Simulation summary

## MoNi9Ga2 (P4/mmm), neutral Ga-on-Mo antisite, 48-atom cell, from the pure elements
vdW-DF3-opt2 results
remark: doubtful: it includes the strain energy of another functional's geometry
formation energy: -0.95 eV

## DyIr2Si2 (I4/mmm, #139), (100) surface plane, 8.1 Å thick layer
DFT-PBEsol results
remark: doubtful
density of states within about 0.2 eV of the Fermi level: 1.977 states/eV per atom

## CaF2-type UN2
rSCAN results
remark: doubtful: it includes the strain energy of another functional's geometry
formation energy: -1.64 eV per atom

## As14Au2Te19 (P1, #1), pair in the far arrangement
DFT (LDA) results
calculated gap between filled and empty levels: 0.000 eV

## Cu2HgSnS2Te2 (Fmm2, #42), Zn on the Hg site (Zn(Hg)), 1 of 4 replaced
DFT-r2SCAN results
density of states within about 0.4 eV of the Fermi level: 0.145 states/eV per atom

## KOsOCl4 (C2/m)
rVV10 results
remark: doubtful
largest spin moment on one atom: 0.402 μB

## Cs2ScAgF6 (Fm-3m, #225), (110) surface plane, 9.5 Å thick layer
DFT-PBEsol results
electron affinity: 3.34 eV

## O1-NiO2 (P-3m1)
DFT (LDA) results
calculated widest gap near the Fermi level: 0.711 eV
calculated gap between filled and empty levels: 0.711 eV

## D03 Fe3Si, Pd on the Fe site (Pd(Fe)) (next to 8 Fe), Pd doping level: 4.17%
DFT-PBEsol results
lattice constant a: 5.557 Å
mean distance from the doped site to its 8 nearest neighbours: 2.454 Å
change in volume per atom: 1.536 %

## Ra2Sn (Fm-3m)
r2SCAN+SOC results
formation energy: -0.60 eV per atom

## HfMoSi4 (P4/mmm, #123), (110) surface plane, 9.1 Å thick layer
DFT-PBEsol results
work function: 4.24 eV

## TiVO4 (C2221, #20)
DFT-r2SCAN results
lattice constant a: 5.285 Å
lattice constant b: 9.579 Å
lattice constant c: 5.289 Å
density: 4.038 g/cm³
mean distance to the nearest neighbour: 1.864 Å
shortest distance between two atoms: 1.861 Å

## V11Ru (Immm, #71), (001) surface plane, 18.7 Å thick layer
DFT-r2SCAN results
work function: 4.85 eV

## Ni8Zn3Hg3Ge2 (Amm2)
DFT-r2SCAN results
remark: doubtful: the cell and its end members may not have kept one structure
energy of mixing from Ni4Zn3Ge and Ni4Hg3Ge in the I4/mmm structure: 62.55 meV/atom

## Sc3RhCo2Ge3 (Amm2, #38), (010) surface plane, 22.1 Å thick layer
DFT-PBEsol results
work function: 3.75 eV

## InGaSe3 (Cc), (010) surface, 6.0 Å film
DFT-HSE06 results
calculated smallest direct gap: 2.463 eV

## Y2ZnAl (P4/mmm, #123), (110) surface plane, 5.0 Å thick layer
HSE12+SOC results
calculated band gap: 0.00 eV

## TeSeO4 (Pmc21, #26)
MACE-MPA-0+D3(BJ) (machine-learned potential) results
remark: doubtful: it relaxed to a cell whose proportions differ from the given one's by over 8%
highest zone-centre vibration of the computed cell: 827.9 cm⁻¹
energy of mixing from SeO2 and TeO2 in the Pmc21 structure: 3.024 meV/atom

## ZnCdHgO3 (C2/m, #12)
MACE-MPA-0 (machine-learned potential) results
elastic Debye temperature: 236.4 K

## Ca2SnTe3 (P-3m1, #164), (11-20) surface plane, 4.5 Å thick layer
HISS results
remark: doubtful: it includes the strain energy of another functional's geometry
surface energy: 0.35 J/m²

## SrMgPtGa2 (Imm2), (100) surface, 6.5 Å film
r2SCAN+SOC results
work function: 3.48 eV

## Zr3AlN (Cmcm, #63)
DFT-r2SCAN results
volume: 17.5 Å³ per atom

## SrZrAs2O8 (C2/m)
DFT-r2SCAN results
calculated widest gap near the Fermi level: 4.186 eV
calculated gap between filled and empty levels: 4.186 eV

## Sc5TeSe5 (P-1, #2)
OFR2 results
density of states within about 0.4 eV of the Fermi level: 0.491 states/eV per atom